{"compound": "Al7 B1 N8", "space_group": "Cm", "system": "W incorporated on the B sublattice, an ordered alloy", "method": "r²SCAN with HSE06 band edges", "remark": "such peaks were too low in GaN", "free-to-bound emission peak (radiative electron capture, initial q = +2) [eV]": 2.26}
{"compound": "O6 Pb2 Ti1 Zr1", "space_group": "R3m", "system": "Ag incorporated on the Ti sublattice", "method": "r²SCAN with HSE06 band edges", "remark": "a charge may not be stable; such peaks were too low in GaN", "free-to-bound emission peak (radiative electron capture, initial q = -2) [eV]": 1.14}
{"compound": "Y3Al5O12 garnet", "system": "Ir incorporated on the Y sublattice", "method": "r²SCAN with HSE06 band edges", "remark": "such peaks were too low in GaN", "free-to-bound emission peak (radiative electron capture, initial q = +1) [eV]": 1.98}
{"compound": "zincblende ZnS", "system": "Cu incorporated on the Zn sublattice", "method": "r²SCAN with HSE06 band edges + a polaron self-interaction correction", "remark": "such peaks were too low in GaN; this method missed its lab check on levels", "free-to-bound emission peak (radiative electron capture, initial q = 0) [eV]": 1.61}
{"compound": "HfZrO4", "space_group": "Cmmm", "system": "Pt on Hf's site", "method": "r²SCAN with HSE06 band edges", "remark": "a charge may not be stable; such peaks were too low in GaN", "peak emission energy Eem for hole capture at charge -1 (if radiative) [eV]": 1.86}
{"compound": "Al1 Ga3 P4", "space_group": "P-43m", "system": "H incorporated on the P sublattice, an ordered alloy", "method": "r²SCAN with HSE06 band edges", "remark": "such peaks were too low in GaN", "free-to-bound emission peak (radiative electron capture, initial q = +2) [eV]": 0.74}
{"compound": "Al3 As4 In1", "space_group": "P-43m", "system": "Ge incorporated on the As sublattice, an ordered alloy", "method": "r²SCAN with HSE06 band edges", "remark": "such peaks were too low in GaN; this method missed its lab check on levels", "free-to-bound emission peak (radiative electron capture, initial q = 0) [eV]": 1.44}